When the cleavage of the Ga–N bond by HF in water for the GaF₂(H₂O)-NHGa(OH)₂(H₂O) cluster model of GaN (3 further explicit waters, etchant at 1 mol/L, a path on which the metal first binds the new group) is calculated with ωB97M-V/SMD//B3LYP-D4 (remark: this method missed its lab check; includes the metal's uptake of water; the metal may hold too few waters; forms with a further bridge, which can be much lower, were left out), the electronic energy of the reactant complex relative to the separated reactants is -90.6 kJ/mol, the electronic energy of the first transition state relative to the separated reactants (Ga-F forms and H transfer) is -59.8 kJ/mol, the electronic energy of the intermediate relative to the separated reactants (with the bond whole and a new group other than water on the metal) is -102.4 kJ/mol, the electronic energy of the second transition state relative to the separated reactants (Ga-N breaks and H transfer) is -42.7 kJ/mol and the electronic energy of the product complex relative to the separated reactants is -128.6 kJ/mol.
We ran ωB97M-V/SMD//B3LYP-D4 on the cleavage of the Si–N bond of the silicon nitride cluster model Si(OH)₃-NHSiH₃ by H₃PO₄ in aqueous solution (6 further explicit waters, etchant at 1 mol/L, associative path) (remark: this method missed its lab check) and found that its electronic energy of the reactant complex relative to the separated reactants is -55.9 kJ/mol, its electronic energy of the first transition state relative to the separated reactants (Si-O forms) is -43.0 kJ/mol, its electronic energy of the intermediate relative to the separated reactants (adduct) is -84.1 kJ/mol, its electronic energy of the second transition state relative to the separated reactants (Si-N breaks) is -60.4 kJ/mol and its electronic energy of the product complex relative to the separated reactants is -105.2 kJ/mol.
When scission of the Si–P linkage in Si(OH)₃–PH₂ (cluster representing Si:P) by the OH⁻ anion in water (3 further explicit waters, etchant at 1 mol/L, associative path) is calculated with ωB97M-V/SMD//B3LYP-D4 (remark: this method missed its lab check), the electronic energy of the reactant complex relative to the separated reactants is -88.3 kJ/mol, the electronic energy of the first transition state relative to the separated reactants (Si-O forms and H transfer) is -39.3 kJ/mol, the electronic energy of the first intermediate relative to the separated reactants (adduct) is -76.8 kJ/mol, the electronic energy of the second transition state relative to the separated reactants (Si-P breaks) is -74.3 kJ/mol, the electronic energy of the second intermediate relative to the separated reactants (with the bond broken and a new group on the center) is -107.3 kJ/mol and the electronic energy of the third transition state relative to the separated reactants (H transfer) is -86.2 kJ/mol.
When the aqueous cleavage of the Si-O bond of Si(OSiH3)F2-OSiH3 (a cluster model of SiO2) by OH⁻ (1 further explicit water, etchant at 1 mol/L, associative path) is calculated with ωB97M-V/SMD//B3LYP-D4 (remark: this method missed its lab check; with so few waters the separated reactants lie too high, so the etchant seems too reactive), the electronic energy of the reactant complex relative to the separated reactants is -31.4 kJ/mol, the electronic energy of the first transition state relative to the separated reactants (Si-O forms and H transfer) is -31.8 kJ/mol, the electronic energy of the intermediate relative to the separated reactants (adduct) is -149.7 kJ/mol, the electronic energy of the second transition state relative to the separated reactants (Si-O breaks and H transfer) is -83.9 kJ/mol and the electronic energy of the product complex relative to the separated reactants is -144.8 kJ/mol.
We ran ωB97M-V/SMD//B3LYP-D4 on the aqueous-phase oxidation of GeH₂(OH)-SiH₃ at its Ge-Si bond by a peracetic acid/HF mixture (SiGe cluster model) (3 further explicit waters, etchant at 1 mol/L, its parts already together, multistep oxidation) (remark: this method missed its lab check) and found that its electronic energy of the reactant complex relative to the separated reactants is -36.4 kJ/mol, its electronic energy of the first transition state relative to the separated reactants (Si-O forms) is 30.9 kJ/mol, its electronic energy of the intermediate relative to the separated reactants (with the bond whole) is 9.8 kJ/mol, its electronic energy of the second transition state relative to the separated reactants (Ge-O forms, Ge-Si breaks, O-O breaks and 3 H transfers) is 25.6 kJ/mol and its electronic energy of the product complex relative to the separated reactants is -501.7 kJ/mol.
We ran ωB97M-V/SMD//B3LYP-D4 on the reaction in water in which H₂O₂, acting with the F⁻ anion, oxidizes the Si–Ge bond of Si(GeH₃)₂(OH)-GeH₃ (a molecular model of SiGe) (3 further explicit waters, etchant at 1 mol/L, its parts already together, multistep oxidation) (remark: this method missed its lab check) and found that its electronic energy of the reactant complex relative to the separated reactants is -50.3 kJ/mol, its electronic energy of the first transition state relative to the separated reactants (Si-O forms and H transfer) is 10.2 kJ/mol, its electronic energy of the intermediate relative to the separated reactants (adduct) is -1.5 kJ/mol, its electronic energy of the second transition state relative to the separated reactants (Ge-O forms, Si-Ge breaks, O-O breaks and H transfer) is 32.8 kJ/mol and its electronic energy of the product complex relative to the separated reactants is -491.8 kJ/mol.
We ran ωB97M-V/SMD//B3LYP-D4 on the NH₃-promoted aqueous-phase hydrolysis of the Si-O linkage in the Si(OSiH₃)₃-OH cluster representing SiO₂ (3 further explicit waters, etchant at 1 mol/L, associative path) (remark: this method missed its lab check) and found that its electronic energy of the reactant complex relative to the separated reactants is -58.5 kJ/mol, its electronic energy of the first transition state relative to the separated reactants (Si-O forms) is -18.3 kJ/mol, its electronic energy of the first intermediate relative to the separated reactants (adduct) is -29.1 kJ/mol, its electronic energy of the second transition state relative to the separated reactants (H transfer) is -27.4 kJ/mol, its electronic energy of the second intermediate relative to the separated reactants (adduct) is -53.0 kJ/mol and its electronic energy of the third transition state relative to the separated reactants (H transfer) is -15.1 kJ/mol.
We ran ωB97M-V/SMD//B3LYP-D4 on Si–O bond cleavage in Si(OH)₂F-OSiH₃ (a cluster model of SiO₂) by F⁻ in aqueous solution (1 further explicit water, etchant at 1 mol/L, associative path) (remark: this method missed its lab check; with so few waters the separated reactants lie too high, so the etchant seems too reactive) and found that its electronic energy of the reactant complex relative to the separated reactants is -70.7 kJ/mol, its electronic energy of the first transition state relative to the separated reactants (Si-F forms) is -68.5 kJ/mol, its electronic energy of the intermediate relative to the separated reactants (adduct) is -97.3 kJ/mol, its electronic energy of the second transition state relative to the separated reactants (Si-O breaks and H transfer) is -33.1 kJ/mol and its electronic energy of the product complex relative to the separated reactants is -90.3 kJ/mol.
We ran ωB97M-V/SMD//B3LYP-D4 on the Si–N bond-breaking reaction between H₂F₃⁻ and a cluster mimicking silicon nitride (Si(NHSiH₃)₂(NH₂)-NH₂) under aqueous conditions (3 further explicit waters, etchant at 1 mol/L, associative path) (remark: this method missed its lab check) and found that its electronic energy of the reactant complex relative to the separated reactants is -71.5 kJ/mol, its electronic energy of the first transition state relative to the separated reactants (Si-F forms) is -63.6 kJ/mol, its electronic energy of the intermediate relative to the separated reactants (adduct) is -129.6 kJ/mol, its electronic energy of the second transition state relative to the separated reactants (Si-N breaks) is -85.2 kJ/mol and its electronic energy of the product complex relative to the separated reactants is -185.7 kJ/mol.
When the cleavage of the Sc–N bond by H₃PO₄ in water for the Sc(OH)F(H₂O)-NHSc(OH)₂(H₂O) cluster model of ScN (3 further explicit waters, etchant at 1 mol/L, a path on which the metal first binds the new group) is calculated with ωB97M-V/SMD//B3LYP-D4 (remark: this method missed its lab check; includes the metal's uptake of water; the metal may hold too few waters; forms with a further bridge, which can be much lower, were left out), the electronic energy of the reactant complex relative to the separated reactants is -214.2 kJ/mol, the electronic energy of the first transition state relative to the separated reactants (Sc-O forms) is -205.7 kJ/mol, the electronic energy of the intermediate relative to the separated reactants (with the bond whole and a new group other than water on the metal) is -246.9 kJ/mol, the electronic energy of the second transition state relative to the separated reactants (Sc-N breaks and H transfer) is -202.6 kJ/mol and the electronic energy of the product complex relative to the separated reactants is -307.2 kJ/mol.
When the aqueous cleavage of the Si-H bond of Si(OH)-H on an edge of a ten-atom cage cut from silicon and capped with H, as on a (100) face (a cluster model of silicon) by F⁻ with NH4⁺ (3 further explicit waters, etchant at 1 mol/L, its parts already together, associative path) is calculated with ωB97M-V/SMD//B3LYP-D4 (remark: this method missed its lab check), the electronic energy of the reactant complex relative to the separated reactants is -46.9 kJ/mol, the electronic energy of the intermediate relative to the separated reactants (adduct) is -37.8 kJ/mol, the electronic energy of the second transition state relative to the separated reactants (Si-H breaks and H transfer) is 23.4 kJ/mol and the electronic energy of the product complex relative to the separated reactants is -91.6 kJ/mol.
We ran ωB97M-V/SMD//B3LYP-D4 on neutral Ga–N bond hydrolysis in GaF₂(H₂O)–NHGa(OH)₂(H₂O) (GaN cluster model) in water (3 further explicit waters, in pure water, hydrolysis) (remark: this method missed its lab check; includes the metal's uptake of water; the metal may hold too few waters; forms with a further bridge, which can be much lower, were left out) and found that its electronic energy of the reactant complex relative to the separated reactants is -75.7 kJ/mol, its electronic energy of the transition state relative to the separated reactants (Ga-N breaks) is -6.9 kJ/mol and its electronic energy of the product complex relative to the separated reactants is -83.4 kJ/mol.
When the breaking of the Si-N bond of the SiN_x model cluster Si(NH₂)₃-NHSi(OH)₃ by the HF/H₃O⁺ pair in water (3 further explicit waters, etchant at 1 mol/L, its parts already together, associative path) is calculated with ωB97M-V/SMD//B3LYP-D4 (remark: this method missed its lab check), the electronic energy of the reactant complex relative to the separated reactants is -117.5 kJ/mol, the electronic energy of the first transition state relative to the separated reactants (Si-F forms) is -106.2 kJ/mol, the electronic energy of the first intermediate relative to the separated reactants (adduct) is -216.9 kJ/mol, the electronic energy of the second transition state relative to the separated reactants (Si-O forms) is -167.1 kJ/mol, the electronic energy of the second intermediate relative to the separated reactants (adduct) is -178.4 kJ/mol and the electronic energy of the third transition state relative to the separated reactants (H transfer) is -165.9 kJ/mol.
We ran ωB97M-V/SMD//B3LYP-D4 on aqueous-phase Si–H bond scission by H2O with NH₃ assistance in the Si model cluster Si(SiH₃)F₂-H (3 further explicit waters, etchant at 1 mol/L, associative path) (remark: this method missed its lab check) and found that its electronic energy of the reactant complex relative to the separated reactants is -31.6 kJ/mol, its electronic energy of the first transition state relative to the separated reactants (Si-O forms and 2 H transfers) is -26.3 kJ/mol, its electronic energy of the intermediate relative to the separated reactants (adduct) is -94.3 kJ/mol, its electronic energy of the second transition state relative to the separated reactants (Si-H breaks and H transfer) is -12.7 kJ/mol and its electronic energy of the product complex relative to the separated reactants is -128.5 kJ/mol.
When neutral In–O bond hydrolysis in InF₂(H₂O)–OIn(OH)₂(H₂O) (In₂O₃ cluster model) in water (3 further explicit waters, in pure water, hydrolysis) is calculated with ωB97M-V/SMD//B3LYP-D4 (remark: this method missed its lab check; includes the metal's uptake of water; the metal may hold too few waters; forms with a further bridge, which can be much lower, were left out), the electronic energy of the reactant complex relative to the separated reactants is -138.3 kJ/mol, the electronic energy of the transition state relative to the separated reactants (In-O breaks) is -96.7 kJ/mol and the electronic energy of the product complex relative to the separated reactants is -97.9 kJ/mol.
We ran ωB97M-V/SMD//B3LYP-D4 on the Si–F bond-breaking reaction of Si(OH)₃-F with water in the aqueous phase (2 further explicit waters, in pure water, associative path) (remark: this method missed its lab check) and found that its electronic energy of the reactant complex relative to the separated reactants is -48.4 kJ/mol, its electronic energy of the first transition state relative to the separated reactants (Si-O forms) is -24.1 kJ/mol, its electronic energy of the first intermediate relative to the separated reactants (adduct) is -32.0 kJ/mol, its electronic energy of the second transition state relative to the separated reactants (2 H transfers) is 0.6 kJ/mol, its electronic energy of the second intermediate relative to the separated reactants (adduct) is -1.5 kJ/mol and its electronic energy of the third transition state relative to the separated reactants (Si-F breaks and 2 H transfers) is 16.5 kJ/mol.